First-principles data

Nb4Co3Ir (I4/mmm), -1.5% strain applied along the [110] axis by HSE06 hybrid DFT → minimum optical phonon frequency ω_min at the Γ point (imaginary modes negative) -29.56 1/cm
Li9NTe3 (Pm-3m) by r2SCAN meta-GGA → calculated lowest direct band-gap energy E_dir 2.384 eV
ordered Zn0.2Cd0.8S0.2Se0.8 (Imm2), +3% shear deformation between [100] and [010] by vdW-DF3-opt1 → calculated lowest direct band-gap energy E_dir 0.423 eV
ordered Mg0.5Zn0.5Hf1.5Zr0.5 (I4/mmm) by vdW-DF2 → density of states within about 0.4 eV of the Fermi energy 0.907 states/eV per atom, formation energy referenced to the P4/mmm phases of MgZr4Zn and MgHf4Zn 5.483 meV atom⁻¹
CaCu3Ge (P4mm) by PET-OMat-S (machine-learned potential) → volume per atom 17.3 A^3/atom
ordered Si0.5Ge0.5O2 (Cc), under biaxial strain of +0.8% in the (001) plane by PET-OMat-S (machine-learned potential) → strain energy Es 0.502 meV atom⁻¹, direction-averaged in-plane stress σip (positive for tension) 0.610 GPa
Mg2AuAs (Fm-3m) by r²SCAN+D3(BJ) → volume per atom 18.2 A^3/atom
Co2Ni3Ag (P4/mmm), +1.5% biaxial strain parallel to (001), zero out-of-plane strain by r2SCAN meta-GGA (remark: without LO-TO splitting) → top zone-centre optical mode 259 1/cm
ordered Ta0.5Nb0.5N (Pmma) by DFT (PBEsol) → electrical resistivity at 300 K 19.0 uOhm cm
ordered Cd0.25Hg0.25Zn0.5Se (P3m1), at 6 GPa by r2SCAN meta-GGA → calculated lowest direct band-gap energy E_dir 0.751 eV
In6TeS5 (Cm) by DFT-LDA → harmonic average of the effective mass of holes over crystal directions 0.206 m₀
FeGeO3 (Pmma) by HLE17 → total magnetic moment per atom 0.80 Bohr magnetons per atom